When a Cl atom (in Cl4Mo; bonded to Mo, and to Hf of the surface; Cl-Mo 2.61 Å, Cl-surface Hf 2.57 Å) of the adsorbed product of the step O-H* + MoCl5 → O-MoCl4* + HCl on hydroxylated (-111) surface of monoclinic HfO<sub>2</sub> with 2.3 terminal and 2.3 bridging OH groups per nm² (adsorbed at a surface density of 0.76 × 10¹⁴ per cm²) is calculated with HSE06 ΔSCF on r2SCAN+rVV10 geometries (remark: not checked against measurements; the product may have lower forms), the chemical shift ΔE<sub>b</sub> of the chlorine 2p3/2 binding energy relative to chlorine bonded to hydrogen in HCl vapour is -3.98 eV.

When randomly distributed C_Si substitutional defects in NiSi in Pnma (c = 12.0/100 per lattice site, or 24% relative to Si sites only) is calculated with r2SCAN on PBEsol geometries (remark: many defects may have changed form on relaxing; not fully relaxed), the density of states at the Fermi level is 0.31 states/(eV atom).

When PtLi in P-6m2 (no grain boundaries, completely diffuse surface scattering, orientation average) is calculated with RPBE + a Boltzmann size-effect model (remark: not checked against measurements; its bulk resistivity comes from a calculation that missed its lab check), the 295 K resistivity of a 5 nm-thick film is 21.5 μΩ·cm, the 295 K resistivity of a 10 nm-thick film is 14.5 μΩ·cm, the 295 K resistivity of a 20 nm-thick film is 10.5 μΩ·cm and the 295 K resistivity of a 50 nm-thick film is 7.96 μΩ·cm.

We ran r2SCAN ΔSCF on an O atom (neighbours In at 2.09 Å (which has 5 O), In at 2.14 Å (4 O), In at 2.21 Å (5 O), In at 2.21 Å (6 O)) in low-density non-crystalline InGaZnO<sub>4</sub> (mass density 5.53 g/cm³) (pristine structure from quench run 7) (remark: not checked against measurements; a learned potential made the glass) and found that its E<sub>B</sub>(O 1s) − ⟨E<sub>B</sub>(O 1s, defect-free film)⟩ is 0.01 eV.

We ran a mean-field microkinetic model on rev-vdW-DF2 (worse than guessing on published processes) on Nb(N(CH<sub>3</sub>)<sub>2</sub>)5/SiH<sub>2</sub>I<sub>2</sub> thermal ALD of NbSi<sub>2</sub> on Si-terminated NbSi<sub>2</sub>(10-12) (doses: 10 Pa for 2 s then 100 Pa for 10 s, with 5 s purges) (remark: this model missed its lab check; growth from the precursor alone may be false; the model has no sink for the precursor's carbon, so any that stays limits growth; some by-products' volatility is assumed; saturation is unsure, as dense layers rebuild the surface; no growth of NbSi2, with solid Si3N4 favoured; that may be false, as this functional puts deposition too far uphill; not yet steady) and found that its net Nb GPC at 100 °C is 0.00 atoms/nm², its net Si GPC at 100 °C is 0.0096 atoms/nm², its net Nb GPC at 200 °C is 0.00 atoms/nm² and its net Si GPC at 200 °C is 0.00 atoms/nm².

When the Cl-loss channel forming SeO<sub>2</sub>Cl⁻ in DEA to gaseous SeO<sub>2</sub>Cl<sub>2</sub> is calculated with CCSD(T)//ωB97X-D3(BJ) (remark: not checked against measurements), the thermodynamic energy threshold E<sub>thr</sub> at 0 K is -2.49 eV.

When the Al vacancy on Al/V-terminated D022 Al3V(112) (unreconstructed surface) is calculated with RPBE (remark: not checked against measurements; its lowest form is V vacancy plus V on Al's site; uses lower magnetic states in which it wasn't relaxed; this ideal face wouldn't be stable in equilibrium), the effective formation energy E<sub>f</sub>,eff at T = 300 °C, referenced to the stoichiometric bulk is 1.14 eV.

When a shorted BaTiO<sub>3</sub> FeCAP (P4mm phase, (001) orientation) with SrO-terminated SrRuO<sub>3</sub>(001) on both sides (17 cation planes thick, ending in TiO2, cubic perovskite SrRuO3 strained to fit the film, abrupt single-domain model, with Al in place of all the outermost cations at its top interface, polarized toward the top interface, reached by spontaneous reversal from the opposite polarity) is calculated with r2SCAN+rVV10 (remark: not checked against measurements), the out-of-plane zero-field polarization of the structure at the film center is 34.8 μC/cm2, the mid-film ε<sub>⊥</sub> (vs. bulk clamped to the film's in-plane lattice) is 0.1 % and the mean out-of-plane polar cation–anion displacement δ<sub>z</sub> in the bulk crystal is 0.14 angstrom.